According to LAK on r2SCAN geometries, the O atom (of those within 4 Å) whose 1s level changes most at an O vacancy holding one H (charge +1) in amorphous In-Zn oxide (In:Zn = 1:5) (remark: such values missed their lab check; a learned potential made the glass; some sites include a lasting rearrangement of the glass) has a mean magnitude of the ¹⁷O quadrupolar coupling constant C_Q over 19 sites of 2.66 MHz, an unsigned ¹⁷O QCC (C_Q), min. over 19 sites of 1.13 MHz, a maximum absolute nuclear quadrupole coupling constant C_Q of oxygen-17 among 19 sites of 5.19 MHz, a SD (1σ) of abs(C_Q) for ¹⁷O over 19 sites of 1.25 MHz, a site-averaged magnitude of C_Q for ¹⁷O coordinated to 2 In and 2 Zn (4 sites) of 2.31 MHz and a site-averaged magnitude of C_Q for ¹⁷O coordinated to 1 In and 3 Zn (5 sites) of 2.55 MHz.

According to BEEF-vdW on rev-vdW-DF2 geometries, an ordered monolayer of the alcohol C4H10O (R-OH → RO* + H*, R = butyl, H* on a surface anion) on rutile TiO₂, clean (110) surface (2-molecule cell, 5.23 molecules/nm²) (remark: this kind of calculation missed its lab check; sensitive to the slab's thickness; such changes were mostly too negative; not every molecule is bonded to the surface; protons moved, so the layer isn't quite the equation's product) has a WF shift vs. uncoated substrate (flat-band vacuum-level step) of -1.75 eV.

According to HSE06 on r2SCAN geometries, heavily doped GaAs (F-43m) with 3.12% substitution of Ga by Y ([Y] = 6.9×10²⁰ cm⁻³) (periodically doped with neutral impurities, r2SCAN cell parameters from before doping, excluding SOC) (remark: this method missed its lab check) has a computed doping-induced band gap change between the host-like band edges of 0.084 eV.

According to r2SCAN molecular dynamics, the recoil ejection of HfCl3 from the surface of bare a-HfO₂ modified by 2:1 Cl-for-O replacement (5.0/nm²) (E_recoil = 2.429 eV applied to HfCl₃ as a whole along the outward surface normal, 1 Hf-O and 2 Hf-Cl surface bonds, Hf 1.94 Å below the topmost atom, 1.19 nm² cell, 0 K, single trajectory, desorbing fragment = kicked atoms and any ligands dragged along, minus those lost) (remark: may be off, as the trajectory didn't conserve energy well; a learned potential made the glass) has a sphere-projected magnetic moment of the leaving fragment at 41.04 fs of 0.00 Bohr magnetons, a sphere-projected magnetic moment of the leaving fragment at 92.04 fs of 0.00 Bohr magnetons, a sphere-projected magnetic moment of the leaving fragment at 152.04 fs of 0.00 Bohr magnetons, a sphere-projected magnetic moment of the leaving fragment at 239.04 fs of 0.00 Bohr magnetons, a sphere-projected magnetic moment of the leaving fragment at 356.03 fs of 0.00 Bohr magnetons and a sphere-projected magnetic moment of the leaving fragment at 500.03 fs of 0.00 Bohr magnetons.

At the rev-vdW-DF2 level, solid Mg(thf)(C5H5)2 (molecular crystal, space group C2/c, 2 formula units per primitive cell) (remark: this method missed its lab check on differences between like compounds; probably too high, as the crystal has no thermal expansion or disorder; a very soft mode may overstate the entropy and pressure) shows a sublimation entropy ΔS_sub at 298 K and 1 bar of 260 J/(mol K).

According to RPBE ΔSCF on r2SCAN+rVV10 geometries, a surface Al atom (bonded to 7 Al, and to N of the adsorbate; level with the adsorbate-free surface's top heavy atom) beside the adsorbed product of the step N2H4 → NHNH2* + H* (N2H4 dissociates at a bond to H) on bare Al(111) (coverage 0.91 per nm²) (remark: its lab check passed, but had no case like this; the product may have lower forms) has a BE(Al 2p3/2) relative to the Fermi edge with single-line experimental calibration of 72.95 eV and an aluminum 2p3/2 core-electron binding energy shift (ΔCEBE) from the same level in the substrate of 0.30 eV.

At the r2SCAN+rVV10 level, the reaction O-H* + Al(acac)3 → O-Al(acac)2* + Hacac (first ligand exchange) on α-cristobalite SiO2(101) with 4.9 single silanols per nm² (1.63 nm² cell) shows a zero-point correction to the adsorption energy of the unreacted molecule of 0.00 eV and a zero-point energy correction to the reaction energy (separated reactants to separated products) of -0.01 eV.

At the DFT (PBEsol) level, substitutional Ir on the Ta site at the 1/2⟨111⟩ screw dislocation in Ta [Im-3m] (slip vector 1/2⟨111⟩, line sense along ⟨111⟩, one defect per 8.5 Å of dislocation length) shows a nearest-neighbor distance of Ir at the dislocation core of 2.75 Å, a Loewdin partial charge of the iridium atom at the dislocation core of 0.34 e, a separation between the most favourable binding site and the centre of the dislocation core of 5.8 Å and a ΔV/V (Voronoi) of its most favorable site in the clean core of -0.3 %.

According to PBEsol on HSE06 geometries, Li replacing Ga next to Si replacing Ga in beta-Ga₂O₃ (charge +1, spin 1, on the Ga site with 4 O at a mean 1.84 Å and the Ga site with 4 O at a mean 1.84 Å, about C1 symmetry, nucleus: Ga with 6 O at 1.93 to 2.07 Å, 2.03 Å from the atom with the most spin) (remark: the isotropic part lacks core polarization) has an A_iso(⁶⁹Ga) of -35.7 MHz and a dipolar hyperfine coupling T(⁶⁹Ga) (A∥ = A_iso + 2T) of -0.47 MHz.

According to transition-state theory on r2SCAN+rVV10, a single Ir adatom on Au(111) under 1.5% of biaxial compression (remark: not checked against measurements; functionals disagree on its spin) has a single-path hopping rate in the most favorable direction at 25 °C of 5.6e+10 s⁻¹.

At the rev-vdW-DF2 with HSE06 band edges level, the Fe interstitial in rhombohedral Sb₂Te₃ [R-3m] (chemical potentials referenced to the elemental phases) (remark: an unsure finite-size correction; a lower state may be missing; not checked against measurements) shows a midgap formation energy of 1.35 eV and a lowest-formation-energy charge state at midgap of 0.00 e.

According to HSE06 on r2SCAN geometries, a Ga atom (bonded to 4 O; 2.33 Å from the defect) at interstitial H (charge +1; as a hydroxyl; nearest metals Ga at 2.3 Å, Zn at 2.5 Å, Ga at 2.7 Å, In at 2.7 Å and Ga at 3.0 Å) in amorphous 3:2:1 indium-gallium-zinc oxide (remark: such values missed their lab check; a learned potential made the glass) has a ⁷¹Ga quadrupolar coupling constant C_Q of -17.0 MHz.

According to DD-r2SCAN, Cl replacing C next to the N interstitial in 4H-CSi [P6₃mc] (charge-state-specific ground-state geometry) (remark: not checked against measurements) has a relaxation volume in charge state 0 of 16.5 Å^3, a slope of the defect formation energy versus biaxial strain in the (001) plane (tensile positive) for charge state 0 of -118 meV/% and a formation energy change per unit tensile strain under [100] uniaxial stress, defect charge 0 of -47 meV/%.

At the r2SCAN+rVV10 level, germanium (100)-(2×1) with a single hydrogen on each dimer atom, after 0.8 H per nm² are replaced by fluorine (periodic surface cell, 1.28 nm² in area) (remark: this method missed its lab check on level shifts) shows a change in vacuum level on surface modification, aligned to the potential in the slab interior of 0.30 eV.

At the PBE0-D3(BJ) on r2SCAN+rVV10 geometries level, the reaction Si-O + HBr → Si-Br + H-O of one molecule with one Si-O bond in BPSG with an atomic ratio B:P:Si = 3:2:14 (modeled as Si₂₈B₆P₄O₇₅) (single typical site: bond length 1.61 Å, Si under attack with 4 O neighbors, departing O with 2 Si neighbors and a bond angle of 150°) (remark: the glass is a bond-switching model) shows a computed zone-center band gap of the bare supercell before adding the molecule of 7.63 eV, a computed zone-centre energy gap of the cell before the neighbouring molecule reacts of 7.27 eV, a computed Γ-point band gap of the cell at the transition state of 6.66 eV and a computed Γ-point band gap of the product supercell of 7.52 eV.

At the DFT (r2SCAN) level, interstitial Mn in FeSi-type RuSi [P213] (remark: this charge state isn't settled) shows a QTAIM charge of the Mn atom with the defect in the +2 charge state of -0.07 e, a QTAIM charge of the Mn atom with the defect in the +1 charge state of -0.70 e and a QTAIM charge of the Mn atom with the defect in the 0 charge state of -0.40 e.

At the r2SCAN+rVV10 level, the reaction Si3H8(g) + H* → SiH3* + Si2H6(g) (exchange with a surface group; the two bonds swap partners) at a surface Sn atom next to Ge on H-covered Ge(001)-2×1 (2.56 nm² cell) (remark: not checked against measurements) shows an activation energy from the adsorbed state of 1.83 eV, an E_TS − E(separated reactants) of 1.39 eV, an E_a,rev (from adsorbed products) of 2.09 eV and an effective energy barrier including the desorption step (largest climb from any state to any later state) of 1.83 eV.

At the r2SCAN+rVV10 level, the removal of one surface atom as InI(g) on initially bare InP(110), after adsorbing 12.2 I per nm² (1.47 nm² cell) (remark: not checked against measurements; a lower structure may exist; a rebuilt layer, which a real surface needn't reach; an upper bound) shows a minimum removal energy over the sites sampled, any ligands coming from the surface of 1.11 eV.

According to DFT (r2SCAN), substitutional Ni on the Si site at a perfect 60° dislocation in Si [Fd-3m] (Burgers vector 1/2⟨110⟩, line along ⟨110⟩, glide plane (111), core structure: glide set, with a 5/7 ring and its core atoms paired along the line, one defect per 15.4 Å of line) (remark: this method missed its lab check) has a binding energy to the dislocation in charge state 0 (positive = attractive) of 1.94 eV.

At the r2SCAN+rVV10 level, Fe cluster with 2 atoms on a free-standing MoS₂ single layer containing V_S at one in 16 top S sites (lowest-lying isomer found, unreacted with the support) (remark: this method missed its lab check; its magnetic state differs between methods) shows an excess energy per atom relative to the bulk metal of 1.66 eV and an E_bind per atom, free-atom reference (positive = stable) of 3.22 eV.

According to r2SCAN+rVV10, the polar Pca2₁ phase of HfO₂ with 6.25 cat.% Tb and compensating vacancies on 1.56% of O sites (σ = 0, single SQS configuration, Hf₃₀Tb₂O₆₃) has an average dynamical charge of Tb, Born (transverse) of 4.00 e, an average dynamical charge of Hf, Born (transverse) of 5.17 e and an average dynamical charge of O, Born (transverse) of -2.59 e.

According to r2SCAN on r2SCAN+rVV10 geometries, the reaction Si-Si + H2S → Si-SH + H-Si of one molecule with one Si-Si bond in a-Si:H with C_H = 10 at.% (simulation cell: H₁₂Si₁₀₈) (cleaving one typical 2.36 Å bond, attacked Si 4-fold and leaving Si 4-fold coordinated by Si, angles to the bond at the leaving atom 88°, 102° and 111°) (remark: barely checked against measurements; a learned potential made the glass; other bonds change too; some cells of the glass have a lower form; probably about 0.2 eV too low, to judge by coupled cluster on molecules) has an E(TS) − E(free molecule) − E(empty glass) of 3.14 eV.

At the hybrid DFT (HSE06) level, Y replacing La next to the H interstitial in hexagonal La₂O₃ (charge 0, spin 1/2, about Cs symmetry, nucleus: O with 4 La at 2.36 to 2.43 Å and 1 H at 2.46 Å, 2.46 Å from the atom with the most spin, mean of 2 alike) (remark: this charge is never the stable one) shows a principal component of A(¹⁷O) with the smallest absolute value of -2.14 MHz, a principal component of A(¹⁷O) with the second-largest magnitude of -2.23 MHz, an oxygen-17 hyperfine interaction tensor eigenvalue farthest from zero of -33.4 MHz and a core spin-polarisation contribution to A_iso(¹⁷O) of 8.91 MHz.

At the optB88-vdW//rev-vdW-DF2 level, H* on Ir(211) with 9.1 pre-adsorbed CO* per nm² (slab area 1.09 × 10⁻¹⁴ cm² per cell) (remark: the same calculation in rev-vdW-DF2 missed its lab check on clean surfaces) shows an energy of formation from H₂(g) of -0.39 eV and a change in adsorbate binding energy from the clean surface (positive = weakened, negative = strengthened) of 0.32 eV.

According to ωB97M-V/SMD//B3LYP-D4, HF₂⁻-mediated Si–O bond scission in the SiO₂ model cluster SiF₃-OSiH₃ in water (explicit solvation by 3 further H2O, 1 mol dm⁻³ etchant, by an associative mechanism) (remark: this method missed its lab check) has a gas-phase electronic energy component of the Gibbs free energy of activation at 25 °C of 4.0 kJ mol⁻¹, an implicit solvation term in ΔG‡ (25 °C) of 27.1 kJ mol⁻¹, a ZPE part of the Gibbs barrier (25 °C) of -2.4 kJ mol⁻¹, a thermal enthalpy component of the free energy barrier at 25 °C of 1.1 kJ mol⁻¹ and an activation entropy term −TΔS‡ at 25 °C of -3.9 kJ mol⁻¹.

At the HSE06 ΔSCF on r2SCAN+rVV10 geometries level, a C atom (bonded to 3 H and Al; C-Al 1.95 Å) of intact adsorbed AlMe2Cl on NH₂/H-terminated AlN(10-10) (one NH₂ on each top-layer Al, one H on each top-layer N) (adsorbed at a surface density of 1.08 × 10¹⁴ per cm²) (remark: not checked against measurements) shows a shift in C 1s binding energy from that of C bonded to 3 H and Al in gas-phase dimethylaluminum chloride (DMAC) of -2.50 eV.

According to ωB97X-D3(BJ), the vapor-phase conversion of MoH(O)₂Br and BH₃ into MoH₂(O)₂ and BH₂Br by exchange of ligands has a r(Mo–H) for the bond formed in the first product of 1.72 Å, a Mayer's bond order for the new molybdenum-hydrogen bond in the first-listed product of 0.94, a Hirshfeld stockholder charge on the first product's molybdenum atom of 0.86 e, a r_B–Br (new bond in product 2) of 1.89 Å, a second-product Mayer bond order for the newly created B–Br bond of 1.34 and a Hirshfeld charge on B in the second product of 0.15 e.

At the r2SCAN on HSE06 geometries level, Ag replacing Zn next to Sn replacing Zn in wurtzite OZn [P6₃mc] (charge +2, spin 1/2, about C1 symmetry, nucleus: Ag with 4 O at 2.03 to 2.51 Å, part of the defect and with the most spin) (remark: transition-metal guests' couplings missed their lab check; the orbital term is left out, and may be large) shows an isotropic hyperfine coupling constant of ¹⁰⁷Ag of 50.5 MHz and an axial component b of the ¹⁰⁷Ag hyperfine tensor (A_∥ = A_iso + 2b) of 21.8 MHz.

According to rev-vdW-DF2, the bond-breaking step that turns adsorbed Hf(NH₃)Br₃ into adsorbed Hf(NH₃)Br₂ plus bromine adatom on Hf/N-terminated HfN(100) (remark: this method missed its lab check) has an activation energy from the adsorbed reactant of 0.32 eV.

According to r2SCAN+rVV10, the etch step NF3(g) → F (on 1 W) + NF2 (on 1 O) (NF3 breaking its N-F bond) on bare m-WO₃(001) surface (periodic surface cell, 1.08 nm² in area) has a Bader charge of the reacting W at the TS of 3.21 e, a Bader charge of the reacting O at the TS of -0.80 e, a Bader charge of the reacting N at the TS of 0.90 e and a Bader charge of the reacting F at the TS of -0.61 e.

At the r2SCAN molecular dynamics level, the recoil ejection of Mg from the surface of initially bare MgO(100), with O replaced by 2 Cl at 2.8 per nm² (Mg launched straight out along the surface normal, E_recoil = 11.14 eV, 1×Mg-O + 3×Mg-Cl bonds, 0.40 Å under the highest atom, A = 1.41 nm², T = 0 K, one run) shows an elevation of Mg relative to its starting height at an elapsed time of 50.97 fs of 3.56 Å, an elevation of Mg relative to its starting height at an elapsed time of 64.21 fs of 4.08 Å, an elevation of Mg relative to its starting height at an elapsed time of 77.35 fs of 4.52 Å and an elevation of Mg relative to its starting height at an elapsed time of 95.06 fs of 5.04 Å.

According to DFT (LDA), an antiparallel bilayer of H-WTe2 on ZrS2 in AbC AcA stacking (stacking listed bottom to top, anions in uppercase, layers strained to a common in-plane lattice constant) (remark: not checked against measurements; rough, as the gap is nearly or fully closed) has an interlayer gap Δz between the interfacial atomic planes of 2.958 Å, an electrostatic potential step Δφ across the slab (vacuum above minus below) of 557.2 mV, a rigid-layer shear mode frequency of 21.7 cm-1 and an interlayer breathing mode of rigid layers of 39.1 cm-1.